First-principles data

rhombohedral InRu4Sc3 (R-3m, #166)
functional: r2SCAN meta-GGA
atomic volume: 16 Å³/atom

BaSr3Au3 (Cmcm)
functional: r2SCAN meta-GGA
imaginary part of the interband dielectric function at 0.5 eV: 50
imaginary part of the interband dielectric function at 0.75 eV: 29
imaginary part of the interband dielectric function at 1 eV: 27
imaginary part of the interband dielectric function at 1.25 eV: 24
imaginary part of the interband dielectric function at 1.5 eV: 17
imaginary part of the interband dielectric function at 2 eV: 7.5